According to PBEsol+DMFT, monoclinic GdRuGe2 in #11 has a largest long-lived d-shell local moment in the paramagnetic state of 0.062 μB, a maximum equal-time d-shell moment of 1.445 μB and a m*/m_band of 1.043.
According to PBEsol+DMFT, HfRuNi4 in F-43m has a largest long-lived d-shell local moment in the paramagnetic state of 0.362 μB, a maximum equal-time d-shell moment of 1.538 μB and a m*/m_band of 1.617.
According to PBEsol+DMFT, tetragonal La2FeIr4Ga3 in #115 (remark: not the ground state) has a largest long-lived d-shell local moment in the paramagnetic state of 2.443 μB and a maximum equal-time d-shell moment of 2.701 μB.
According to PBEsol+DMFT, orthorhombic TaTiCo6 in #25 (biaxial ε∥ = -2%, (001) plane) has a largest long-lived d-shell local moment in the paramagnetic state of 0.353 μB, a maximum equal-time d-shell moment of 1.616 μB and a m*/m_band of 1.573.
According to PBEsol+DMFT, monoclinic Ta4RuCo7 in #10 has a largest long-lived d-shell local moment in the paramagnetic state of 0.270 μB, a maximum equal-time d-shell moment of 1.512 μB and a m*/m_band of 1.352.
At the PBEsol+DMFT level, monoclinic Ta4NbFe in #12 shows a largest long-lived d-shell local moment in the paramagnetic state of 0.353 μB, a maximum equal-time d-shell moment of 1.794 μB and a m*/m_band of 1.172.
According to PBEsol+DMFT, hexagonal Pd2Sn3 in #194 has a largest long-lived d-shell local moment in the paramagnetic state of 0.000 μB, a maximum equal-time d-shell moment of 0.708 μB and a m*/m_band of 1.008.
At the PBEsol+DMFT level, tetragonal Nb2MnFeIr2Al2 in #115 ((001)-plane biaxial strain: +1.5%, cell clamped out of plane) shows a largest long-lived d-shell local moment in the paramagnetic state of 1.123 μB, a maximum equal-time d-shell moment of 1.944 μB and a m*/m_band of 2.687.